Calculated properties

HSE06//r2SCAN+rVV10 run on initially bare anatase TiO2(101), after adsorbing 3.4 HBr per nm², 1.16 nm² cell finished: shift of the vacuum level from the unmodified surface (against the potential deep in the slab) = 0.82 eV
RPBE//r2SCAN+rVV10 run on α-cristobalite SiO2(101) with a single-silanol density of 4.9 nm⁻², after 0.6 nm⁻² of OH were swapped for F, 1.63 nm² surface cell finished: shift of the vacuum level from the unmodified surface (against the potential deep in the slab) = 0.06 eV